Compound & System & Method & Remark & Result \\
\hline
the intermediate in the aqueous cleavage of the Ti-N bond of TiF3-NH2 (a cluster model of the oxidised surface of a nitride of Ti) by HCl & 3 further explicit waters, etchant at 1 mol/L, its parts already together, a path on which the metal first binds the new group; at this point: with the bond whole and a new group other than water on the metal & B3LYP-D4/C-PCM & - & interatomic distance r(Ti-N) for the bond to the departing group 2.205 Å \\
amorphous Ga-Zn oxide (Ga:Zn = 1:5) & Zn atom (neighbours O at 1.91, 1.92 and 1.98 Å; nearest metal Zn at 2.60 Å; 1.93 Å from the defect) at an O vacancy holding one H (charge 0; as H on metal; the missing O was bonded to 4 Zn; nearest metals Zn at 1.9 Å, Zn at 1.9 Å, Zn at 2.2 Å, Zn at 2.7 Å and Zn at 2.9 Å) & r2SCAN & a learned potential made the glass; it may ionize in a larger cell; this form is never the stable one in HSE06 & s-orbital spin population in the atom's PAW sphere 0.048 electrons; p contribution to the atom's net spin in its projector augmented-wave (PAW) sphere 0.045 electrons; l = 2 spin population in the atom's PAW augmentation sphere 0.013 electrons \\
bare (0001)-oriented rhenium surface & ordered monolayer of the amine C8H19N (R-NH2 → RNH2*, R = octyl), packing density 3.81 molecules/nm², 1 per supercell & r²SCAN+rVV10 on rev-vdW-DF2 geometries & not checked against measurements & reaction energy per molecule relative to the uncoated surface and gas-phase molecules (negative = favorable) -1.77 eV; Φ$_{bare}$ 5.18 eV \\
gas-phase ion-pair formation e⁻ + SiI(NMe2)3 → SiI(NMe2)2⁻ + NMe2⁺ (rearranged) + e⁻ & - & B2GP-PLYP-D3(BJ)//ωB97X-D3(BJ) & not checked against measurements & reaction threshold energy from thermochemistry at 0 K 7.91 eV \\